{"compound": "cubic CaFe7O12", "space_group": "No. 204", "method": "HSE06 hybrid DFT", "remark": "not the ground state; doubtful: the run may have ended in a false, metastable or unconverged electronic or spin state", "total magnetic moment per atom [Bohr magnetons per atom]": 0.70}
{"compound": "orthorhombic ordered Si0.5Ge0.5", "space_group": "No. 51", "method": "BLYP", "cell volume per atom [Å3/atom]": 23.2}
{"compound": "trigonal KLuFeCl6", "space_group": "No. 149", "method": "SevenNet-l3i5 (machine-learned potential)", "enthalpy of formation [eV atom⁻¹]": -1.74}
{"compound": "Pb2Mg2SSe3", "space_group": "P4mm", "system": "at 4.5 GPa", "method": "r2SCAN meta-GGA", "cell volume per atom [Å3/atom]": 23.0}